Calculated properties

As measured, TbO2 (Fm-3m) has an ordered moment of 6.25 μB (for Tb).
Q: What does r2SCANh give for fluorite TbO2 [Fm-3m] (4f electrons in the valence)?
A: The Tb spin moment is 6.54 μ_B.